DFT results

| formula | symmetry | system | theory | remark | ħω_p of the lowest plasmon (most conductive polarisation or polarisation average) [eV] |
|---|---|---|---|---|---|
| HfSb2 | P4/nmm | - | r2SCAN, for the best-conducting or the mean polarisation | above a zero of ε1 at 1.07 eV that is too damped to count | 16.85 |
| Hf3InO | Cmcm | - | r2SCAN, for the best-conducting or the mean polarisation | above a zero of ε1 at 1.83 eV that is too damped to count | 14.32 |
| Sc4IrIn3 | P4/mmm | - | r2SCAN, for the best-conducting or the mean polarisation | above a zero of ε1 at 1.13 eV that is too damped to count | 12.68 |
| Hf3InN | Pm-3m | - | r2SCAN, for the best-conducting or the mean polarisation | above a zero of ε1 at 1.37 eV that is too damped to count | 9.87 |
| Pr2Nd3Se6 | C2/m | - | r2SCAN, for the best-conducting or the mean polarisation | - | 1.88 |
| TiV6Mo5 | Cmmm | - | r2SCAN+rVV10, for the best-conducting or the mean polarisation | above a zero of ε1 at 2.80 eV that is too damped to count | 11.12 |
| Sc4CP2 | Pbam | - | r2SCAN, for the best-conducting or the mean polarisation | above a zero of ε1 at 0.67 eV that is too damped to count | 17.22 |
| HfNbC2 | R-3m | wavelength: 633, thickness: 10 | r2SCAN, for the best-conducting or the mean polarisation | above a zero of ε1 at 1.76 eV that is too damped to count | 17.80 |
| Sc3Cu | Pnma | - | r2SCAN, for the best-conducting or the mean polarisation | above a zero of ε1 at 3.64 eV that is too damped to count | 12.90 |
| Y4BSe3 | Cmmm | - | r2SCAN, for the best-conducting or the mean polarisation | above a zero of ε1 at 1.02 eV that is too damped to count | 16.51 |
| Li8In3 | R-3m | - | r2SCAN+rVV10, for the best-conducting or the mean polarisation | - | 2.50 |
| ZrZn2Ge2 | P-3m1 | - | r2SCAN, for the best-conducting or the mean polarisation | above a zero of ε1 at 0.79 eV that is too damped to count | 15.78 |